First-principles data

| Compound | Symmetry | Case | Theory | Remark | Result |
|---|---|---|---|---|---|
| one Sr atom on a free-standing octahedral (1T) TiS<sub>2</sub> monolayer missing one S atom from the upper face and a nearest S atom from the lower face | - | at the saddle point for penetration through the sheet | r2SCAN+rVV10 | - | perpendicular distance from the mid-plane of the sheet 0.13 Å; Q<sub>B</sub>(Sr) 1.50 e; d<sub>min</sub>(Sr–S) 2.82 Å; d<sub>min</sub>(Sr–Ti) 3.20 Å; sheet deformation energy 2.66 eV |
| bare (111)-oriented bixbyite In<sub>2</sub>O<sub>3</sub> surface | - | etch step ClF3(g) → ClF2 (on 1 In and 1 O) + F (on 2 In) (ClF3 breaking its Cl-F bond), simulation cell of 1.78 nm² | r2SCAN+rVV10 | charges from the smooth valence density | total Bader charge of the gas-derived atoms at the transition state -0.59 e; net charge of the gas-derived atoms from Bader analysis of the adsorbed product state -0.70 e |
| cubic intermetallic OsAl | Pm-3m | suspended 0.99 nm diameter [110]-oriented nanowire, periodic Al<sub>12</sub>Os<sub>12</sub> cell of 24 atoms, current parallel to the wire, at 300 K | PBEsol on rescaled r2SCAN geometries | not checked against measurements; partly reconstructed from the ideal cut; very sensitive to the Fermi level | conductance in the ballistic limit 1.75 G₀; ballistic conductance per unit area 0.178 ×10¹⁵ S/m²; per-area ballistic conductance ratio (G/A)/(G/A)_bulk 0.130; ratio of electrical conductivity to that of the bulk for a common constant relaxation time 0.0331 |
| monoclinic Al<sub>7</sub>BN<sub>8</sub> | Cm | Fe-on-B substitution, ordered phase of the alloy | r2SCAN with HSE06 band edges | such peaks were too low in GaN; this method missed its lab check on levels | photoluminescence peak energy for radiative recombination of a valence-band hole with the defect in charge state -1 2.58 eV |
| monoclinic ZrO<sub>2</sub> | P2<sub>1</sub>/c | Nb-F pair (Nb<sub>Zr</sub>–F<sub>i</sub>), charge +1, spin 1/2, about C1 symmetry, nucleus: Zr with 7 O at 2.05 to 2.28 Å, 3.03 Å from the atom with the most spin | PBEsol on HSE06 geometries | a lower, rearranged state exists; the isotropic part is numerically unsure by about 3 MHz; the isotropic part lacks core polarization | a<sub>iso</sub>(⁹¹Zr) 2.45 MHz |
| anatase (TiO<sub>2</sub>) | - | Al-H pair (Al<sub>Ti</sub>–H<sub>i</sub>), charge +1, spin 1/2, about Cs symmetry, nucleus: O with 1 Al at 1.92 Å and 2 Ti at 1.92 to 1.97 Å, 2.63 Å from the atom with the most spin, mean of 2 alike | DFT-HSE06 | a lower, rearranged state exists | isotropic ¹⁷O hyperfine constant A<sub>iso</sub> -10.3 MHz; ¹⁷O anisotropic hfi parameter (A∥ − a)/2 -6.38 MHz; oxygen-17 quadrupole coupling constant (QCC) -1.65 MHz; η 0.32; integrated spin magnetization in the atom's Voronoi volume 0.036 electrons; spin-up minus spin-down s occupation in the atom's PAW sphere 0.002 electrons |
| rock salt AlN with Sb on 4.17% of the cation sites | - | stress-free, one quasi-random Al46Sb2N48 cell | DFT (LDA) | the same calculation in HSE06 missed its lab check | calculated electronic band gap (counting any defect levels) 2.0 eV |
| cubic AlSb | - | Ba-on-Al substitution | G0W0@r2SCAN + r2SCAN+rVV10 relaxation energies | not converged with the cell's size; spin-orbit coupling matters here, and is left out; not checked against measurements | (1+/0) level relative to the valence band maximum 0.51 eV |
| aqueous reaction Si(NH<sub>2</sub>)<sub>2</sub>(OH)-NHSiH<sub>3</sub> + HF<sub>2</sub>⁻ (Si–N scission, SiN_x cluster model) | - | extra explicit waters: 4, etchant: 1 M, mechanism: associative | ωB97M-V/SMD//B3LYP-D4 | this method missed its lab check | electronic energy ΔE of the third reaction intermediate (adduct) measured from the separated reactants -76.9 kJ/mol; E<sub>el</sub>(TS4, Si–N cleavage) − E<sub>el</sub>(separated reactants) -70.9 kJ/mol; E<sub>el</sub>(product complex) − E<sub>el</sub>(separated reactants) -83.3 kJ/mol |
| single F atom on free-standing 1L h-BN with a 21.8° 5–7 tilt grain boundary and B–B bonds | - | after relaxation the defect differs on its two sides, one called upper | HSE06-D3(BJ) on r2SCAN+rVV10 geometries | r2SCAN+rVV10 missed the one such barrier measured; bonds of the sheet break open; partly strain, at r2SCAN+rVV10's lattice constant | penetration barrier from the landing site, approaching from above 3.40 eV; barrier to pass through the sheet from where it lands, from below 3.03 eV; transition-state energy E<sub>TS</sub> for penetration (isolated-atom reference) 0.29 eV; energy at the through-sheet transition state with respect to half a F<sub>2</sub> molecule 1.05 eV; energy at the highest point of the path through the sheet, relative to an adatom on the pristine sheet 1.38 eV |
| H-terminated Ge(111) (one H per surface Ge atom) | - | etch step (*Ge)SiHCl2 → *GeH + SiCl2(g) (SiCl2 leaving), simulation cell of 1.25 nm² | HSE06-D3(BJ)//r2SCAN+rVV10 | r2SCAN+rVV10 missed its lab check on barriers | forward barrier height ΔE‡ 2.15 eV; maximum energy increase from any state to any later state along the reaction path, counting desorption 2.29 eV |
| C-type Dy<sub>2</sub>O<sub>3</sub> | - | interstitial Ti atom | DFT-r2SCAN | - | Bader charge on Ti for defect charge state q = +4 2.13 e; Bader charge on Ti for defect charge state q = +3 1.90 e; Bader charge on Ti for defect charge state q = +2 1.55 e; Bader charge on Ti for defect charge state q = +1 1.11 e; Bader charge on Ti for defect charge state q = 0 0.99 e |
| SiH<sub>3</sub>Cl* → SiH<sub>2</sub>Cl* + H* on Co/Si-terminated CoSi(100) with 1.3 iPr-amd per nm² | - | 1.56 nm² cell, iPr-amd: N,N'-diisopropylacetamidinate | harmonic transition-state theory on optB88-vdW//rev-vdW-DF2 | the same calculation in rev-vdW-DF2 missed its lab check on clean surfaces' barriers; it may split as it lands | base-10 logarithm of the forward reaction rate constant in s⁻¹ at 200 °C 10.6; base-10 logarithm of the forward reaction rate constant in s⁻¹ at 300 °C 11.1; base-10 logarithm of the forward reaction rate constant in s⁻¹ at 400 °C 11.5 |
| Ni(tmeda)Cl2 adsorbed on Al-terminated NiAl(100) | - | tmeda: tetramethylethylenediamine | rev-vdW-DF2 | this method missed its lab check; some starts fell apart, so it may be short-lived | adsorption energy (negative values indicate binding) -5.21 eV; formation energy w.r.t. Ni(s) + CH<sub>4</sub>(g) + NH<sub>3</sub>(g) + HCl(g) + H<sub>2</sub>(g) -0.11 eV |
| amorphous InGaZnO<sub>4</sub> capped with amorphous Al<sub>2</sub>O<sub>3</sub> | - | Ga atom (bonded to 5 O at 1.86 to 2.00 Å; 2.7 Å from the defect's centre; 0.8 Å into the amorphous InGaZnO4 from the interface) at an O vacancy with added S (charge +6; 2.3 Å into the amorphous InGaZnO4 from the interface) in a stack | r2SCAN ΔSCF on HSE06 geometries | atoms' shifts narrowly missed their lab check; one small model of the interface; includes a wider rearrangement of the stack; an unsure alignment; atoms move off their sites; the passivant doesn't stay bonded at the defect | Ga 2p core-level shift relative to the same atom in the defect-free structure 1.28 eV |
| gas-phase reaction SiF<sub>3</sub>OH + H<sub>2</sub>O → SiF<sub>2</sub>(OH)<sub>2</sub> + HF | - | - | ωB97M-V//ωB97X-D3(BJ) | - | Eckart tunneling correction factor for the highest transition state at 100 °C 1.4; Eckart tunneling correction factor for the highest transition state at 200 °C 1.2; Eckart tunneling correction factor for the highest transition state at 300 °C 1.2; Eckart tunneling correction factor for the highest transition state at 400 °C 1.1 |
| cubic ZrN (zirconium nitride) | Fm-3m | interstitial vanadium diffusion | DFT-r2SCAN | not checked against measurements | migration energy for three-dimensional diffusion 0.74 eV; solution energy at the highest saddle point, relative to bulk V 8.52 eV |
| Ga-Zn-O in the amorphous phase (Ga:Zn at. ratio 5:1) | - | O atom (bonded to 2 Ga and 1 Zn; 2.89 Å from the defect) at interstitial H (charge -1; as H on metal; nearest metals Ga at 1.7 Å, Zn at 1.7 Å, Ga at 3.0 Å, Ga at 3.1 Å and Ga at 3.2 Å) | DFT-r2SCAN | such values missed their lab check; a learned potential made the glass; usually not the lowest form at this charge; includes a lasting rearrangement of the glass | nuclear quadrupole coupling constant C_Q of ¹⁷O 5.05 MHz; quadrupole asymmetry parameter η 0.47 |
| gas-phase ligand exchange Al(CH3CH(CH3)O)(CH3)2 + In(CH3)3 → Al(CH3)3 + In(CH3CH(CH3)O)(CH3)2 | - | - | r2SCAN-D4//ωB97X-D3(BJ) | not checked against measurements | Δ<sub>r</sub>H(298 K) 70.3 kJ/mol |
| alpha-quartz SiO<sub>2</sub> | P3<sub>2</sub>21 | Ga-Ge pair (Ga<sub>Si</sub>–Ge<sub>Si</sub>), charge 0, spin 1/2, about C1 symmetry, nucleus: Si with 4 O at 1.60 to 1.62 Å, 3.97 Å from the atom with the most spin | DFT-HSE06 | HSE06, which gave the structure, may spread the hole too far; the isotropic part lacks core polarization | ²⁹Si A-tensor principal component of least magnitude 1.47 MHz; middle principal silicon-29 HFC value by magnitude 2.59 MHz; ²⁹Si HF tensor principal value A<sub>ii</sub> (largest in magnitude) 2.80 MHz |
| cubic TiC (titanium carbide) | Fm-3m | (210)-oriented surface, slab: 15.5 Å, cut: stepped, 2D cell: 4.33 Å × 9.68 Å | DFT-r2SCAN | may depend on the slab's thickness | vacuum work function (the lower of its 2 distinct values) 3.4 eV; vacuum work function (the higher of its 2 distinct values) 3.5 eV |
| bare TiN(100) | - | Ti atom (bonded to 4 Br, and to N of the surface) of intact adsorbed TiBr4, coverage 0.86 per nm² | r2SCAN ΔSCF on r2SCAN+rVV10 geometries | its lab check passed, but had no case like this; its calibration, in a metal, may not carry over; less sure for a transition metal in a compound | Ti 2p3/2 core-level binding energy relative to E<sub>F</sub> (calibrated against one experimental peak) 454.73 eV |
| the aqueous oxidation of the Si-Ge bond of SiH3-GeH3 (a cluster model of SiGe) by H2O2 with HF | - | 3 further explicit waters, etchant at 1 mol/L, its parts already together, an alternative to the lowest path found, one-step oxidation | PBE0-D3(BJ)/SMD//B3LYP-D4 | this method missed its lab check; ωB97M-V's barriers for Ge and SiGe are far above those from measured etch rates | ΔG‡(25 °C, largest rise from reactants or any earlier minimum) 119.3 kJ/mol |
| the gas-phase abstraction MoH2(EtCp)2 + H → MoH2(cyclo[C(CH2CH2)CHCHCHCH])(EtCp) + H2 | - | - | transition-state theory with Eckart tunneling on ωB97M-V//ωB97X-D3(BJ) | not checked against measurements | decadic logarithm of the fraction of reactive collisions in the infinite-pressure limit at 100 °C -7.3; decadic logarithm of the fraction of reactive collisions in the infinite-pressure limit at 200 °C -6.3; decadic logarithm of the fraction of reactive collisions in the infinite-pressure limit at 300 °C -5.7; decadic logarithm of the fraction of reactive collisions in the infinite-pressure limit at 400 °C -5.2 |